{"compound": "roterbärite (BiCuPdSe3)", "system": "substitutional Sn on the Bi site, in the growth that favours it most", "method": "r²SCAN with HSE06 band edges", "defect formation energy E^f for a mid-gap Fermi level [eV]": 0.52}